compound  space group  case  functional  remark  result
MgF$_{2}$(100) (P4$_{2}$/mnm)/AgAlTe$_{2}$(110) (I$\bar{4}$2d)  -  -  r2SCAN+rVV10 with HSE06 band edges  -  valence offset (film less substrate) -6.01 eV; conduction offset (film less substrate) 1.66 eV
Li$_{3}$NbO$_{4}$(100) (I$\bar{4}$3m)/Li$_{3}$TaO$_{4}$(001) (C2/c) stack  -  -  r2SCAN+rVV10  -  work of separation 1.90 J/m²; shortest distance across 1.94 Å; interface dipole -0.458 eV
hexagonal Zr$_{6}$CuSn$_{2}$  P$\bar{6}$2m  -  r2SCAN+rVV10  -  density 7.24 g/cm³; energy above competing phases 13 meV/atom; cohesive energy 5.64 eV/atom; states at Fermi level 0.85 per eV per atom
alpha-ditantalum carbide  -  partner: sapphire(0001), face: (1 1 0)  r²SCAN  -  work of adhesion to sapphire(0001) by r2SCAN 1.81 J/m²; wetting ratio with sapphire(0001) by r2SCAN 0.24; energy of the interface with sapphire(0001) by r2SCAN 3.82 J/m²
BaF$_{2}$(111) (Fm$\bar{3}$m)/KInTe$_{2}$(100) (I4/mcm)  -  -  r2SCAN+rVV10 with HSE06 band edges  -  valence offset (film less substrate) -4.16 eV; conduction offset (film less substrate) 3.06 eV
orthorhombic Pd$_{4}$P  Cmmm  -  r²SCAN  -  calculated band gap 0.00 eV
interface of In$_{0.3125}$Ga$_{0.6875}$As$_{0.125}$Sb$_{0.875}$ with In$_{0.25}$Al$_{0.75}$As$_{0.5}$Sb$_{0.5}$, pseudomorphic on GaSb(001)  -  -  HSE06 with spin–orbit coupling  -  electron barrier from the first layer into the second 0.483 eV; hole barrier from the first layer into the second 0.561 eV; calculated first layer's gap 0.333 eV; calculated second layer's gap 1.38 eV
TaN(100) (Fm$\bar{3}$m)/CaTiO$_{3}$(001) (Pnma) stack  -  -  r2SCAN+rVV10  this method failed a lab check: work of separation  work of separation 1.87 J/m²
tetragonal W$_{4}$Cr  I4/mmm  -  r²SCAN  -  magnetic moment 0.00 μB/atom
BiOCl(001) (P4/nmm)/Ge(100) (Fd$\bar{3}$m) stack  -  -  r2SCAN+rVV10  -  work of separation 0.408 J/m²; shortest distance across 2.72 Å; interface dipole -0.0213 eV
Rb$_{2}$S(111) (Fm$\bar{3}$m)/BiGaO$_{3}$(010) (Pcca) stack  -  -  r2SCAN+rVV10  -  work of separation 0.884 J/m²; shortest distance across 2.75 Å; interface dipole -1.35 eV
Cu(111) (Fm$\bar{3}$m)/La$_{2}$Pd$_{2}$O$_{5}$(100) (P4$_{2}$/m) stack  -  -  r2SCAN+rVV10  this method failed a lab check: work of separation  work of separation 1.09 J/m²
hexagonal Ta$_{2}$CoB$_{3}$  P6/mmm  -  r²SCAN  -  formation energy -0.57 eV/atom
PtSe2 on ZrS2  -  -  r2SCAN+rVV10 with HSE06 band edges  this method failed a lab check: barrier for holes  hole barrier from the lower sheet into the upper -1.06 eV
HfC(100) (Fm$\bar{3}$m)/ZrSiS(001) (P4/nmm) stack  -  -  r2SCAN+rVV10  -  work of separation 0.647 J/m²; shortest distance across 2.92 Å; contact potential -0.894 eV
SrF$_{2}$(110) (Fm$\bar{3}$m)/Sr$_{3}$SiO(100) (Pnma)  -  -  r2SCAN+rVV10 with HSE06 band edges  -  valence offset (film less substrate) -7.74 eV; conduction offset (film less substrate) 0.646 eV